BaSrCdAs2 (Cmc21), (100) surface, 6.7 Å film
functional: TM
electron affinity χ: 3.17 eV

(001) Ba$_2$CoN$_2$ surface (I4/mmm), 6.3 Å film
functional: r²SCAN
remark: doubtful
E$_{vac}$ − E$_{VBM}$: 1.55 eV

ZrMoO4 (Cmmm), (100) surface, 13.4 Å film
functional: GGA-PBEsol
magnetic moment: 0.33 μB/atom

(101) AgBiOSe surface (P4/nmm), 3.7 Å film
functional: HSE
γ$_{surf}$: 0.35 J/m^2

CaVF5 (C2/c)
functional: PBEsol+U
remark: doubtful
theoretical widest DOS gap near the Fermi level E$_F$: 2.120 eV

cubic antiperovskite Sr$_3$NBi
functional: SCAN
average volume per atom: 28.5 Å^3/atom

HfSnS$_4$ (C2/m), As substitutional on S (next to 2 Hf and 1 Sn), 1 in 24
functional: GGA-PBEsol
remark: doubtful: the moment doesn't fit the electron count, so bands are partly filled on this k-mesh
theoretical ε(lowest unoccupied) − ε(highest occupied): 0.000 eV

ScPt$_4$Au (F-43m)
functional: GGA-PBEsol
theoretical bandgap: 0.00 eV